DFT results

Formula & Symmetry & Case & Functional & Remark & Surface energy σ [J/m²] & observed \\
\hline
orthorhombic TiNbSi$_{4}$ & Pmma & (1 0 0) face, 5.4 Å film & LDA & doubtful: it includes the strain energy of another functional's geometry & 1.97 & - \\
LiF & - & (1 1 0) face, 7.2 Å film & SevenNet-l3i5 (machine-learned potential) & - & 0.76 & LiF (Fm-3m): surface energy = 0.34 J/m² (single crystal) \\
trigonal Co$_{2}$Pd & P-3m1 & (11-20) face, 5.3 Å film & PET-OMat-S (machine-learned potential) & - & 1.87 & - \\
orthorhombic Ga & Cmce & (0 1 0) face, 3.9 Å film & PET-MAD-S 1.6 (machine-learned potential) & - & 0.70 & Ga (Cmce): mean surface energy = 0.77 J/m² (293 K) \\
D019 Mg$_{3}$Cd & - & (0001) face, 7.6 Å film & PBE & - & 0.53 & - \\
Hf4C3N & R-3m & (11-20) surface, 4.9 Å film & PBE & - & 3.60 & - \\
AlN & - & (11-20) face, 4.7 Å film & PBE & doubtful: it includes the strain energy of another functional's geometry & 2.55 & - \\
AuAg3 & C2/m & (001) surface, 4.9 Å film & PBE & doubtful: it includes the strain energy of another functional's geometry & 0.82 & - \\
trigonal Te & P3$_{1}$21 & (0001) face, 7.9 Å film & LDA & - & 0.81 & - \\
orthorhombic FeTeSe & Pmn2$_{1}$ & (1 0 0) face, 5.6 Å film & SevenNet-0+D3(BJ) (machine-learned potential) & - & 1.10 & - \\
beta-Si3N4 & P63/m & (0001) surface, 4.4 Å film & PBEsol & doubtful: it includes the strain energy of another functional's geometry & 3.03 & Si3N4 (phase not stated): mean surface energy = 1.8 J/m² (clean powder) \\
TaNbTe8 & P422 & (100) surface, 13.0 Å film & PBE & doubtful: it includes the strain energy of another functional's geometry & 0.04 & - \\
PbSnSTe & R3m & (11-20) surface, 6.5 Å film & PBEsol & - & 0.43 & - \\
Pd & - & (0 0 1) face, 9.8 Å film & PBE & - & 1.57 & Pd (fcc, Fm-3m): mean surface energy = 2.1 J/m² \\
cubic K$_{2}$SiF$_{6}$ & - & (1 1 0) face, 8.6 Å film & LDA & doubtful: it includes the strain energy of another functional's geometry & 0.44 & - \\
3R-CaSi2 & R-3m & (11-20) surface, 7.6 Å film & SevenNet-0 (machine-learned potential) & - & 0.78 & - \\
orthorhombic Ru$_{2}$PAs & Pmc2$_{1}$ & (0 1 0) face, 19.4 Å film & PBEsol & doubtful: it includes the strain energy of another functional's geometry & 2.19 & - \\
monoclinic InGa$_{4}$AlN$_{6}$ & Cm & (0 1 0) face, 14.7 Å film & CHGNet 0.3.0+D3(BJ) (machine-learned potential) & - & 1.35 & - \\
rhombohedral CdHgS$_{2}$ & R3m & (11-20) face, 8.4 Å film & PBEsol & doubtful: it includes the strain energy of another functional's geometry & 0.31 & - \\
rhombohedral CoFe & R-3m & (11-20) face, 5.1 Å film & PET-OMat-S (machine-learned potential) & - & 2.41 & - \\
monoclinic OsCoSb$_{4}$ & P2/m & (1 1 0) face, 5.6 Å film & LDA & - & 0.70 & - \\
tetragonal TaNbN & P4/nmm & (1 0 0) face, 6.2 Å film & PET-MAD-S 1.6 (machine-learned potential) & - & 2.87 & - \\
orthorhombic HfTiGe$_{2}$Si$_{2}$ & F222 & (1 1 0) face, 4.4 Å film & PBE & - & 1.36 & - \\
trigonal TaMoN$_{2}$ & P-3m1 & (10-10) face, 5.0 Å film & PBE & - & 1.83 & - \\